Computed values

Crystal; Space group; Functional; Density of states at the Fermi level [per eV per atom]
rhombohedral ZrTi2Fe9; #166; r²SCAN; 0.37
monoclinic K2PaUSe4; #10; r2SCAN+rVV10; 0.35
Na8I3Br4; C2/m; r2SCAN+rVV10; 0.070
monoclinic La2NiPt; #11; r²SCAN; 0.78
La2Pd; Pnma; r²SCAN; 1.04
hexagonal LaMg15; #187; r²SCAN; 0.43
tetragonal Ta4Ni4Ir5; #87; r²SCAN; 0.48
orthorhombic La2PdIn3; #25; r²SCAN; 0.56